crystal & case & functional & remark & result \\
\hline
reduced-density amorphous InGaZnO4 (ρ = 4.75 g cm⁻³) & Ga atom (bonded to 5 O at 1.84 to 2.08 Å), defect-free, melt-quenched sample 7 & LAK on r²SCAN geometries & such values missed their lab check; a learned potential made the glass & NQCC C_Q for Ga-71 14.8 MHz \\
Ga2O3 in the amorphous phase & Ga atom (with a share of the trapped electrons; neighbours O at 1.94, 1.96, 2.00 and 2.28 Å; nearest metal Ga at 2.54 Å; 1.53 Å from the defect) at an O vacancy (charge 0; the missing O was bonded to 3 Ga; nearest metals Ga at 1.5 Å, Ga at 1.7 Å, Ga at 2.0 Å, Ga at 2.8 Å and Ga at 3.1 Å) & DFT-r2SCAN & such values missed their lab check; a learned potential made the glass & NQCC C_Q for Ga-71 -24.1 MHz; EFG asymmetry parameter η 0.28 \\